At the r2SCAN+rVV10 level, R-3m MoB2(10-14) on Pmc21 AlGaN2(010) [wurtzite (10-10)] (remark: this method failed a lab check: work of separation) shows an ideal work of separation of 2.33 J/m².